Computed values

InGaZnO₄ (P2/m), O vacancy defect adjacent to an interstitial H atom, Ga and Zn ordered in rows, charge +1, Cs symmetry, local vibrational mode: the highest of 3, mainly a stretch of Ga-H by HSE06 at r2SCAN's lattice → harmonic frequency calculated in the 84-atom host supercell with one k-point 1149 cm^-1